When the etch step *Al + *OH + HBr(g) → *Al-Br + H2O(g) (HBr turning OH into H2O) on amorphous Al2O3 with 7.2 OH per nm² (1.11 nm² cell) is calculated with ωB97M-V//r2SCAN+rVV10 (remark: not checked against measurements; one patch of a glass that a learned potential made; the surface is metastable, as it has a lower form), the pre-reaction adsorption energy, negative for a bound state is -0.44 eV and the minimum ΔE_rxn over the sites sampled (separated reactants → separated products) is -0.50 eV.

When O-site F in amorphous Ga-Zn mixed oxide ([Ga]:[Zn] = 2:1) (O site, d(O–Ga) = 1.80, 1.84 Å and d(O–Zn) = 2.13 Å in the pristine structure, E_F = E_CBM, chemical potentials from ½F₂ and ½O₂) is calculated with DFT-r2SCAN (remark: a learned potential made the glass; not checked against measurements; one site in one model), the defect formation energy E^f[X^q] for q = +1 is -0.66 eV.

When the loss of H⁻ from NHCl₂ on gas-phase electron attachment to leave neutral NCl₂ is calculated with r2SCAN-D4//ωB97X-D3(BJ) (remark: not checked against measurements), the thermodynamic threshold (T = 0 K) is 2.39 eV.

We ran DFT-PBEsol on a foreign Mn atom on the (111) crystal face of copper (Fm3̄m) (Mn adatom at an fcc hollow site on the terrace, unreconstructed vicinal (557) surface, A-type steps, terrace width 12.4 Å, one Mn per 7.6 Å of step length) and found that its height relative to the unrelaxed terrace is 1.85 Å and its d_min(Mn-Cu) is 2.42 Å.

We ran HSE06 on r2SCAN geometries on an In atom (bonded to 5 O; 3.35 Å from the defect) at an O vacancy holding one H (charge -1; as H on metal; the missing O was bonded to 1 In, 1 Ga and 1 Zn; nearest metals Ga at 2.1 Å, Zn at 2.3 Å, Zn at 3.1 Å, In at 3.4 Å and Zn at 3.5 Å) in amorphous InGaZnO_x (In/Ga/Zn molar ratio 1/3/6) (remark: such values missed their lab check, which had only other elements; a learned potential made the glass; it may ionize in a larger cell; metals trap two of the electrons, and in HSE06 such forms are almost never as stable as charge +1) and found that its ¹¹⁵In nuclear quadrupole coupling constant (C_Q) is 276 MHz.

When dissociative electron attachment to gas-phase ZrHCl₃ yielding ZrCl₃⁻ + H is calculated with B2GP-PLYP-D3(BJ)//ωB97X-D3(BJ) (remark: not checked against measurements; a ground state's spin is unsure; spin-contaminated), the thermodynamic threshold (T = 0 K) is 1.56 eV.

When a Zn atom (bonded to 4 O at 1.92 to 2.02 Å) in amorphous InGaZnO₄ cooled from the melt at 3 K/ps (pristine structure from quench run 3) is calculated with r2SCAN with semicore states (remark: such values missed their lab check; a learned potential made the glass), the ⁶⁷Zn quadrupole coupling constant (C_Q) is 27.6 MHz.

When the reaction SiH2(g) + Cl* → SiH2Cl* (insertion in a surface bond) at a surface Ge atom next to Ge on Si(001)-(2×1):Cl (periodic surface cell, 2.36 nm²) is calculated with ωB97M-V//r2SCAN+rVV10 (remark: not checked against measurements; a structure isn't fully relaxed), the adsorption energy prior to reaction, negative for binding is -1.64 eV and the E(product) − E(separated reactants) is -3.09 eV.

We ran r2SCAN+rVV10 on the reaction [C4H7O]* + Mo(CO)6 → [C4H7O]Mo(CO)5* + CO at a full inhibitor layer of butanal (bound by butanal → C4H7O* + ½ H2; 4.0 per nm²) on clean (110) surface of tungsten (simulation cell cross-section 1.48 nm²) (remark: not checked against measurements) and found that its reaction energy from the separated reactants to the adsorbed products is 1.35 eV.

When the gas-phase reaction GeCl3(NiPr2) → GeHCl3 + iPrN=CMe2 is calculated with ωB97M(2)//PBE0-D3(BJ) (remark: not checked against measurements), the enthalpy of reaction at 298 K is 93.1 kJ mol⁻¹.

When the reaction pyrrole → NC4H4* + H* (by N-H scission) on amorphous HfO2 with 6.7 OH per nm² (1.19 nm² cell, gas at 10 Pa) is calculated with transition-state theory on ωB97M-V//r2SCAN+rVV10 (remark: r2SCAN+rVV10 missed its lab check on sticking probabilities; a higher saddle may lie on the way; an approximate top, which may be no true saddle; one patch of a glass that a learned potential made; with estimated vibrations), the log10 of the first-order rate constant for reaction of the adsorbed species, in s⁻¹, at 250 °C is 5.7.

We ran r2SCAN+rVV10 on one Ar atom in GeS₂ in non-crystalline form (at the saddle point of the hop through one cell's limiting aperture, a ring window of 9 Ge and 9 S atoms, centered 2.43 Å from the closest atom of the undeformed glass, nearest contact Ar–S 3.12 Å) (remark: a learned potential made the glass; the top is approximate, as no saddle converged) and found that its harmonic vibrational frequency of the guest's highest mode with the glass atoms frozen is 140 cm^-1 and its 2nd highest harmonic eigenfrequency of the guest with the glass immobilised is 100 cm^-1.